Calculated properties

cubic Cs2CdNiF6 in Fm-3m was studied in DFT-r2SCAN (remark: not the ground state), where its largest on-site spin moment equals 1.764 μB.
Within WC, tetragonal Ru4PdSi5 in P4/mmm (remark: doubtful: it includes the strain energy of another functional's geometry) is found to have a ΔE_f of -0.58 eV/atom.
Within vdW-DF-cx, a (001) film of SrPd5Bi2 (ca. 12 Å thick, in the ordered crystal's own setting, outermost Bi sites occupied by Pb) is found to have an electron work function of 4.14 eV.
A Pb dopant on a vanadium site (Pb_{V}) in 211 MAX phase V2AlC (6.25% Pb doping) was studied in DFT-r2SCAN, where its DOS near E_F (about ±0.4 eV) equals 0.548 states/eV per atom.